Simulation summary

According to PBEsol, tetragonal BaPdAlSi2 (I-4m2) has a calculated band gap of 0.00 eV.
According to r2SCAN, LuMgNO (P4/mmm) (remark: without LO-TO splitting) has a highest optical phonon frequency at Γ of 536 cm^-1.